DFT results

hydroxylated monoclinic HfO2(-111), with 2.3 terminal OH and 2.3 bridging OH per nm², band of the Hf-O stretch of O bonded to Hf and Mo (mixed with the skeletal bend at Mo bonded to five O; the lower in wavenumber of 2 such; 3 modes per cell) at the reacting site after the step O-MoO2Cl* + H2O → O-MoO2(OH)* + HCl (earlier: MoO2Cl2 binds at O-H and loses Cl as HCl), 1.3 nm² cell
functional: rev-vdW-DF2
remark: not checked against measurements; the product may have lower forms; less sure, as it couples to atoms that were held
infrared intensity (per cell, field normal to the surface): 2.4 km/mol

α-cristobalite SiO₂(101) surface with 4.9 single silanol groups per nm², band of the Si-O stretch of OH bonded to Si (the higher in wavenumber of 2 such; one mode per cell) at the reacting site after the step O-Ru(EtCp)* + N2H4 → O-Ru(NHNH2)* + EtCpH (earlier: Ru(EtCp)(dmpd) binds at O-H and loses dmpd as Hdmpd; dmpd = 2,4-dimethylpentadienyl), in-plane cell area of 1.6 nm²
functional: r²SCAN+rVV10
remark: not checked against measurements; the product may have lower forms
infrared intensity (per cell, field normal to the surface): 41 km/mol

otherwise hydrogen-covered AlN(0001) surface, reaction In(CH3)3(g) + NH2* → NH(In(CH3)2)* + CH4(g) (exchange with a surface group; the two bonds swap partners) at a surface Al atom, three-quarters of the surface atoms H-terminated, an adjacent Al among them, A = 1.00 nm² per cell
functional: HSE06-D3(BJ)//r²SCAN+rVV10
remark: not checked against measurements; other bonds change too; the surface rearranged as it relaxed
reaction energy (from the separated reactants to the separated products): -2.32 eV
reaction energy (from the separated reactants to the adsorbed products, before desorption): -2.52 eV
desorption energy of the gaseous product: 0.19 eV

Ca/O co-substituted wurtzite AlN (2.08% of cation sites Ca, 2.08% of anion sites O), zero stress, single Al₄₇CaN₄₇O SQS, lowest-energy unconstrained switching path found, 48 f.u. reversed
functional: r²SCAN+rVV10
remark: not checked against measurements
switching barrier: 86.2 meV per formula unit

β-Si₃N₄ (P6₃/m), mercury at the silicon position, charge 0, spin 1, about Cs symmetry, nucleus: N with 2 Si at 1.65 to 1.67 Å and 1 Hg at 2.04 Å, 3.45 Å from the atom with the most spin, mean of 2 alike
functional: HSE06
net p spin on the atom (in its PAW sphere): 0.059 electrons

Al3 Ni2 (P3̄m1), interstitial sulfur, most stable, S-for-Ni kick-out, S surrounded by 7 Al, host Ni relaxed off lattice sites
functional: r²SCAN
vibrational energy ħω of S in the fixed host (lowest of three modes): 22 meV
vibrational energy ħω of S in the fixed host (middle of three modes): 22 meV
vibrational energy ħω of S in the fixed host (highest of three modes): 41 meV

Ir(111) (clean), band of the O-H stretch of OH bonded to two Ir (one mode per cell) at the reacting site before the step OH* → O* + H* (earlier: OH is adsorbed alone), in-plane cell area of 1.0 nm²
functional: PBEsol
remark: not checked against measurements
infrared intensity (per cell, field normal to the surface): 4.5 km/mol

alpha-Al2O3 (R-3c), W on Al's site, net spin 0 μB at charge -3 and 1 μB at charge -4
functional: HISS
remark: one charge is never the lowest (negative U); an unsure charge correction; one vibration describes it poorly; a lower state was found; such values missed their lab check
Huang Rhys factor (charge -3, from the geometry of charge -4): 38
effective phonon energy (charge -3, along the -3/-4 configuration coordinate): 42 meV
effective phonon energy (charge -4, along the -3/-4 configuration coordinate): 47 meV